Task: estimate the BEEF-vdW on rev-vdW-DF2 geometries result for an ordered monolayer of the phosphonic acid C11H23O3P (R-PO(OH)2 → RPO3H* + ½ H2, R = undec-10-enyl) on uncoated RuAl(110) substrate (3.19 molecules per nm², 2 per cell) (remark: this kind of calculation missed its lab check; r2SCAN+rVV10's magnetism here may be an artefact; such changes were mostly too negative).
Answer: work function change upon coating -1.13 eV

Task: estimate the optB88-vdW//rev-vdW-DF2 result for the reaction CH3NCH* → CH3N* + CH* on Al-terminated D023-ZrAl3(110) (remark: the same calculation in rev-vdW-DF2 missed its lab check).
Answer: ETS − EIS, with the adsorbed reactant as initial state 0.87 eV